The Li–Ga complex (Li_Al–Ga_Al) in wurtzite aluminum nitride (P6_3mc) (charge -1, spin 1/2, about Cs symmetry, nucleus: Al with 4 N at 1.87 to 1.91 Å, 1.88 Å from the atom with the most spin, mean of 2 alike) was studied in DD-PBE0 on HSE06 geometries (remark: the isotropic part lacks core polarization), where its isotropic ²⁷Al hyperfine coupling a equals -27.1 MHz and its axial ²⁷Al hyperfine coupling b (A∥ = a + 2b) equals 1.07 MHz.

Within PBEsol on HSE06 geometries, interstitial Ta in alpha-Al2O3 (R-3c) (charge 0, spin 1/2, about C1 symmetry, nucleus: Al with 5 O at 1.79 to 2.05 Å, 2.31 Å from the atom with the most spin) (remark: the isotropic part lacks core polarization) is found to have an isotropic ²⁷Al hyperfine coupling a of -28.4 MHz and an axial ²⁷Al hyperfine coupling b (A∥ = a + 2b) of 0.62 MHz.